When PdP4S5 in Pbca is calculated with r2SCAN+rVV10, the frequency of the lowest-lying optical mode is 30 cm^-1 and the max. Gamma-point phonon frequency (incl. LO/TO splitting) is 497 cm^-1.